Compound & Space group & System & Functional & Distance from the Si atom to its nearest neighbour, N (charge 0) [Å] & Displacement of the Si atom from the lattice site (charge 0) [Å] & Distance from the Si atom to its nearest neighbour, N (charge -1) [Å] & Displacement of the Si atom from the lattice site (charge -1) [Å] \\
\hline
ScAl7N8 & Cm & Si on Al's site, an ordered alloy, on the 4b site with 4 N neighbours at a mean 1.89 Å & DD-RSH-CAM & 1.77 & 0.15 & 1.84 & 0.40 \\